DFT results

formula	symmetry	system	method	remark	result
BiLiSiS₄	P4/nbm	wavelength: 355, thickness: 2000, diameter: 80, bias: 5, gap: HSE06, bands: semilocal	HSE06, with r2SCAN's spin-orbit correction	-	calculated photodiode Eg 1.63 eV
YBiTe3	Fddd	-	HSE06	-	formation energy from the elements -0.94 eV atom⁻¹
MgGa11Nb3O24	Cm	-	r2SCAN	-	shear modulus 76 GPa; elastic modulus (E) 198 GPa
NiBeO₂	P4₂/mmc	-	r2SCAN	-	crystallographic density Dx 5.03 g/cm3; energy above the lowest-energy combination of other phases 97 meV per atom; cohesive energy (E_coh) 5.51 eV atom⁻¹
AlGe₂As	I4̄2d	-	HSE06	-	magnetic moment 0.00 Bohr magnetons per atom
Al₄CuNaAs₂	R3̄m	-	r2SCAN	-	magnetic moment 0.00 Bohr magnetons per atom
In₂Ge₃SiS₂(011̄5) surface	P3m1	-	r2SCAN+rVV10	perhaps lowered by a distortion	E_surf 0.88 J m-2
Mo₃S₄	R3̄	-	r2SCAN+rVV10	-	formation energy from the elements -0.78 eV atom⁻¹